SrCu2Te2 (space group P-3m1) / BEEF-vdW / hole mass (harmonic mean over directions) 0.209 m_e
CaMnBr5Cl (space group P1) / rVV10 (remark: without LO-TO splitting) / highest zone-center phonon frequency 292 cm-1